First-principles data

Formula & Case & Functional & Remark & Result \\
\hline
low-density a-InGaZnO4 (ρ = 5.24 g/cm³) & In atom (neighbours O at 2.11, 2.15, 2.33 and 2.34 Å; nearest metal Ga at 2.95 Å; 1.94 Å from the defect) with the most spin in its sphere at an O vacancy (charge +1; the missing O was bonded to 1 In, 1 Ga and 2 Zn; nearest metals In at 1.9 Å, Zn at 2.3 Å, Zn at 2.4 Å, Ga at 2.7 Å and Zn at 3.6 Å) & HSE06 on r2SCAN geometries & a learned potential made the glass; this form is never the stable one in HSE06 & s contribution to the local spin moment in the PAW sphere 0.207 electrons; np↑ − np↓ within the atomic PAW sphere 0.079 electrons; net spin of d character in the atom's projector augmented-wave sphere 0.001 electrons \\
gallium zinc oxide (amorphous, 1 Ga per 1 Zn) & Zn atom (neighbours O at 1.93, 2.01, 2.05 and 2.06 Å; H at 1.73 Å; nearest metal Zn at 2.97 Å; 1.73 Å from the defect) at interstitial H (charge 0; as H on metal; nearest metals Zn at 1.7 Å, Zn at 2.0 Å, Ga at 3.0 Å, Ga at 3.1 Å and Ga at 3.1 Å) & r²SCAN & a learned potential made the glass; this form is never the stable one in HSE06 & s contribution to the local spin moment in the PAW sphere -0.001 electrons; np↑ − np↓ within the atomic PAW sphere 0.005 electrons; net spin of d character in the atom's projector augmented-wave sphere 0.096 electrons \\
amorphous mixed oxide of indium, gallium and zinc in the atomic proportions 1:3:2 & Zn atom (neighbours O at 1.89, 2.03, 2.05 and 2.08 Å; nearest metal Ga at 3.01 Å; 4.73 Å from the defect) at an O vacancy (charge +1; the missing O was bonded to 3 Ga; nearest metals Ga at 1.7 Å, Ga at 1.7 Å, Zn at 3.1 Å, Ga at 3.3 Å and Zn at 3.3 Å) & r²SCAN & a learned potential made the glass; this form is never the stable one in HSE06 & s contribution to the local spin moment in the PAW sphere 0.003 electrons; np↑ − np↓ within the atomic PAW sphere 0.002 electrons; net spin of d character in the atom's projector augmented-wave sphere 0.001 electrons \\
indium zinc oxide (amorphous, 1 In per 5 Zn) & H atom (neighbours Zn at 1.65 Å (which has 3 O), Zn at 1.68 Å (3 O); nearest O at 2.71 and 2.74 Å) at an O vacancy holding two H (charge +1; as two H on metals; the missing O was bonded to 4 Zn; nearest metals Zn at 1.8 Å, Zn at 1.9 Å, Zn at 2.3 Å, Zn at 2.4 Å and Zn at 3.1 Å) & LAK on r2SCAN geometries & a learned potential made the glass; the structure isn't a minimum in HSE06; this form is never the stable one in HSE06 & s contribution to the local spin moment in the PAW sphere 0.001 electrons \\
indium gallium oxide (amorphous, 1 In per 1 Ga) & O atom (neighbours Ga at 1.86 Å (which has 3 O), In at 2.20 Å (6 O), In at 2.21 Å (6 O), In at 2.40 Å (6 O); 3.1 Å from the defect) at an O vacancy (charge +1; the missing O was bonded to 1 In and 2 Ga; nearest metals Ga at 1.7 Å, In at 1.9 Å, Ga at 2.6 Å, Ga at 3.3 Å and In at 3.4 Å) & LAK on r2SCAN geometries & a learned potential made the glass; this form is never the stable one in HSE06 & s contribution to the local spin moment in the PAW sphere 0.003 electrons; np↑ − np↓ within the atomic PAW sphere 0.037 electrons \\